DFT results

- oxygen vacancy defect in an amorphous HfO₂ capacitor with top and bottom TiN(111) electrodes and 5.2 more oxygen atoms per nm², 3.6 Å from the electrode's outer plane at interface 1, in the amorphous HfO2, at a site bonded to 4 Hf, 8.6×10¹³ per cm²: HSE06 hybrid DFT (remark: one site in one model; includes a wider rearrangement of the stack; includes a false magnetism of the electrode; far spins add noise; not checked against measurements) formation energy with the electron reservoir at the electrode Fermi level and O₂ molecules as the atomic reservoir 5.75 eV, reaction energy for O scavenging from this site by the electrode, interstitial incorporation in its interior (negative = exothermic) 6.74 eV, energy to transfer this site's O onto an already vacant N site of the electrode (negative if energetically favourable) 1.34 eV, ΔE_seg of O from this site to the nearer interface (negative = favourable) 0.20 eV